Calculated properties

* loss of one I atom from adsorbed SiBr2I2 to the surface, forming SiBr2I* and I*, on Si-terminated MoSi2(112) in the tetragonal phase: optB88-vdW//rev-vdW-DF2 (remark: not checked against measurements; an adsorbate has partly split) reaction energy relative to isolated adsorbed species, without coadsorbate interactions -0.54 eV
* H/Si(100)-(2×1) (1 ML, one H per dimer atom), surface Si atom (bonded to H and 2 Si, and to Cl of the adsorbate; 0.1 Å above the adsorbate-free surface's top heavy atom) beside reacted ClF3 (split into Cl (on Si) and 3 × F (on Si)), surface concentration Γ = 0.85 nm⁻²: r2SCAN ΔSCF on r2SCAN+rVV10 geometries (remark: other products may be lower) binding energy E_b of the silicon 2p3/2 level with respect to the vacuum level of the surface without adsorbates (calibrated to one measured line) 104.97 eV, silicon 2p3/2 core-electron binding energy shift (ΔCEBE) from the same level in the substrate 1.12 eV, initial-state Si 2p3/2 chemical shift referenced to the substrate signal 0.60 eV, relaxation contribution to the Si 2p3/2 chemical shift with respect to the substrate peak 0.52 eV
* monoclinic ZrO2 (space group P21/c), interstitial H next to interstitial H, charge 0, C1 symmetry, local vibrational mode: the 2nd highest of 4, a rattling of H2 mixed with its rotation, which is far from harmonic: r2SCAN meta-GGA fraction of the mode's kinetic energy on the other of the two defect H atoms 0.96, kinetic energy distribution (KED) fraction for one of the two H atoms in the defect 0.02
* initially bare TiN(100), after adsorbing 11.2 F per nm², 0.71 nm² cell: r2SCAN+rVV10 (remark: from a provisional projection; the slab may be too thin) mean ICOHP of the intact Ti–N back bonds before modification, for surface Ti bonded to 1 F of the added atoms -3.52 eV, back-bond strength as mean ICOHP after modification, intact Ti–N bonds of surface Ti bonded to 1 added F -2.91 eV
* CH3CHCH(ads) → CH3CCH(ads) + H(ads) on the Ir(111) surface: rev-vdW-DF2 TS C···H distance (bond cleavage) 1.34 angstrom, imaginary frequency of the transition state (magnitude, rigid slab) 187 1/cm, net atomic Bader charges summed over the adsorbate in the transition state -0.18 e, ΔE_ZPE‡ for the forward reaction -0.10 eV
* the gas-phase dissociative ionization e⁻ + Mo(NtBu)(NMe2)2 → Mo(NtBu)(NMe2)⁺ + NMe2 + 2 e⁻: B2GP-PLYP-D3(BJ)//ωB97X-D3(BJ) (remark: not checked against measurements; a ground state's spin is unsure; spin-contaminated) thermochemical onset at 0 K 9.67 eV
* Si3Ge (space group P-4m2) in which As replaces 1.56% of the Ge atoms (1.9×10²⁰ cm⁻³), atomically ordered alloy, neutral dopants on a regular lattice, r2SCAN cell of the dopant-free crystal, SOC off: LAK on r2SCAN geometries (remark: not checked against measurements) free-electron density normalized to the dopant density (n/N_dop) 1
* amorphous indium gallium zinc oxide with an atomic ratio of In:Ga:Zn = 1:1:2, O atom (bonded to 1 In and 3 Zn; 3.27 Å from the defect) at an O vacancy (charge 0; the missing O was bonded to 1 In, 1 Ga and 2 Zn; nearest metals Ga at 1.7 Å, Zn at 1.7 Å, In at 1.8 Å, Zn at 2.3 Å and In at 3.4 Å): r2SCAN meta-GGA (remark: such values missed their lab check; a learned potential made the glass) ¹⁷O quadrupole coupling C_Q (eQV_zz/h) 3.61 MHz, η_Q 0.28